DFT results

Compound	Case	Method	Remark	Number of s electrons gained within the atom's sphere on introducing the defect
non-crystalline Ga-Zn oxide of metal composition Ga:Zn = 1:5	Zn atom (with a share of the trapped electrons; neighbours O at 1.92 and 2.05 Å; nearest metal Zn at 2.41 Å; 1.84 Å from the defect) at an O vacancy holding one H (charge -1; as H on metal; the missing O was bonded to 4 Zn; nearest metals Zn at 1.6 Å, Zn at 1.8 Å, Zn at 1.8 Å, Zn at 2.5 Å and Zn at 3.4 Å)	r2SCAN	a learned potential made the glass; metals trap two of the electrons, and in HSE06 such forms are almost never as stable as charge +1	0.16
amorphous indium gallium zinc oxide with an atomic ratio of In:Ga:Zn = 1:4:1	Zn atom (with a share of the trapped electrons; neighbours O at 2.02, 2.04 and 2.04 Å; nearest metal In at 2.57 Å; 2.3 Å from the defect) at interstitial H (charge -1; as a hydroxyl; nearest metals Zn at 2.3 Å, Ga at 2.3 Å, In at 2.5 Å, Ga at 2.8 Å and Ga at 3.0 Å)	r2SCAN	a learned potential made the glass; metals trap two of the electrons, and in HSE06 such forms are almost never as stable as charge +1	0.11
amorphous indium gallium zinc oxide with an atomic ratio of In:Ga:Zn = 4:2:3	In atom (with a share of the trapped electrons; neighbours O at 2.10, 2.13, 2.16 and 2.24 Å; nearest metal In at 2.83 Å; 2.65 Å from the defect) at interstitial H (charge -1; as a hydroxyl; nearest metals Zn at 2.4 Å, In at 2.7 Å, In at 2.8 Å, In at 2.8 Å and Ga at 3.4 Å)	r2SCAN	a learned potential made the glass; it may ionize in a larger cell; metals trap two of the electrons, and in HSE06 such forms are almost never as stable as charge +1; includes a lasting rearrangement of the glass	0.08
non-crystalline In-Ga oxide of metal composition In:Ga = 3:1	In atom (with a share of the trapped electrons; neighbours O at 2.14, 2.19, 2.22 and 2.32 Å; nearest metal In at 2.96 Å; 2.68 Å from the defect) at interstitial H (charge -1; as a hydroxyl; nearest metals Ga at 2.4 Å, In at 2.6 Å, In at 2.7 Å, In at 2.8 Å and In at 2.9 Å)	r2SCAN	a learned potential made the glass; metals trap two of the electrons, and in HSE06 such forms are almost never as stable as charge +1; includes a lasting rearrangement of the glass	0.13
amorphous Ga-Zn oxide (Ga:Zn = 1:1)	Ga atom (with a share of the trapped electrons; neighbours O at 1.83, 1.99 and 1.99 Å; nearest metal Zn at 2.52 Å; 3.05 Å from the defect) at interstitial H (charge -1; as a hydroxyl; nearest metals Zn at 2.3 Å, Zn at 2.5 Å, Zn at 2.6 Å, Zn at 2.6 Å and Ga at 2.8 Å)	r2SCAN	a learned potential made the glass; metals trap two of the electrons	0.13
amorphous In-Ga-Zn oxide (In:Ga:Zn = 4:1:1)	In atom (with a share of the trapped electrons; neighbours O at 2.10, 2.17, 2.24 and 2.29 Å; nearest metal In at 2.92 Å; 1.67 Å from the defect) at an O vacancy with one H 4.1 Å away (charge -1; as H on metal; the missing O was bonded to 3 In and 1 Ga; the metals nearest to the vacant site are In at 1.6 Å, In at 1.7 Å, In at 2.5 Å, In at 3.3 Å and In at 3.4 Å)	r2SCAN	a learned potential made the glass; it may ionize in a larger cell; metals trap two of the electrons, and in HSE06 such forms are almost never as stable as charge +1	0.10
amorphous In-Ga-Zn oxide (In:Ga:Zn = 1:3:6)	Zn atom (with a share of the trapped electrons; neighbours O at 1.96, 2.00 and 2.17 Å; nearest metal Zn at 2.57 Å; 1.63 Å from the defect) at an O vacancy (charge 0; the missing O was bonded to 4 Zn; nearest metals Zn at 1.6 Å, Zn at 1.8 Å, Zn at 1.9 Å, Zn at 2.6 Å and Ga at 3.5 Å)	r2SCAN	a learned potential made the glass	0.07
am-Ga2O3	Ga atom (with a share of the trapped electrons; neighbours O at 1.90, 1.93 and 1.97 Å; nearest metal Ga at 2.50 Å; 1.87 Å from the defect) at an O vacancy holding one H (charge -1; as H on metal; the missing O was bonded to 3 Ga; nearest metals Ga at 1.7 Å, Ga at 1.9 Å, Ga at 2.1 Å, Ga at 3.1 Å and Ga at 3.3 Å)	r2SCAN	a learned potential made the glass; metals trap two of the electrons; includes a lasting rearrangement of the glass	0.12
non-crystalline In-Zn oxide of metal composition In:Zn = 1:5	Zn atom (with a share of the trapped electrons; neighbours O at 2.00, 2.08 and 2.18 Å; nearest metal Zn at 2.53 Å; 1.83 Å from the defect) at an O vacancy holding one H (charge -1; as H on metal; the missing O was bonded to 4 Zn; nearest metals Zn at 1.7 Å, Zn at 1.8 Å, Zn at 1.9 Å, Zn at 2.1 Å and Zn at 3.2 Å)	r2SCAN	a learned potential made the glass; it may ionize in a larger cell; metals trap two of the electrons, and in HSE06 such forms are almost never as stable as charge +1	0.08
non-crystalline Ga-Zn oxide of metal composition Ga:Zn = 2:1	Zn atom (with a share of the trapped electrons; neighbours O at 1.99, 2.03 and 2.10 Å; nearest metal Ga at 2.46 Å; 1.85 Å from the defect) at an O vacancy with one H 2.2 Å away (charge -1; as H on metal; the missing O was bonded to 2 Ga and 1 Zn; the metals nearest to the vacant site are Ga at 1.2 Å, Zn at 1.9 Å, Ga at 2.4 Å, Ga at 2.7 Å and Zn at 3.1 Å)	r2SCAN	a learned potential made the glass; metals trap two of the electrons	0.07